First-principles data

* aluminum phosphate (AlPO₄) (space group P4₂/m, tetragonal): DD-RSH-CAM calculated excess of the smallest direct bandgap over the fundamental bandgap at the DD-RSH-CAM level 0.02 eV